First-principles data

When CH3CH(CH3)OH(ads) → CH3C(CH3)OH(ads) + H(ads) on the Cu(111) surface is calculated with harmonic transition-state theory on RPBE//rev-vdW-DF2 (remark: the saddle is mainly another motion than the bond's breaking), the log10 of the backward rate constant in s⁻¹ (300 °C, per site at unit coverages) is 13.1 and the log10 of the reaction probability per collision from the gas (300 °C) is -16.4. When the Al(C2H5)2 + IrF6 → Al(C2H5)2F + IrF5 reaction with all species adsorbed on Al/Ir-terminated IrAl(110) is calculated with harmonic transition-state theory on optB88-vdW//rev-vdW-DF2 (remark: the same calculation in rev-vdW-DF2 missed its lab check on barriers), the log10 of the backward rate constant in s⁻¹ (300 °C, per site at unit coverages) is -13.3.